First-principles data

Calculations on cubic F6HfTa in #225 with SCAN (remark: doubtful: it includes the strain energy of another functional's geometry) yield an E_form of -2.99 eV atom⁻¹.
Calculations on hexagonal GeSi in #186 ((10-10)-plane biaxial strain: -0.5%) with DFT-LDA yield a wavenumber of the lowest-lying optical phonon at the Brillouin zone centre (negative if imaginary) of 63.85 cm⁻¹.
Calculations on BaCoF6 in R-3m with PET-OMat-S (machine-learned potential) (remark: without LO-TO splitting) yield a highest phonon wavenumber at q = 0 (without LO–TO splitting) of 571 cm⁻¹.
Calculations on trigonal SeTl2 in #164 with DFT (r2SCAN) yield an a-axis length of 4.452 Å, a c of 5.814 Å, a ρ of 8.115 g/cm³ and an average nearest-neighbor distance ⟨dNN⟩ of 3.050 Å. In the lab, SeTl2 (phase not stated) shows a density of 9.05 g/cm³ (298 K).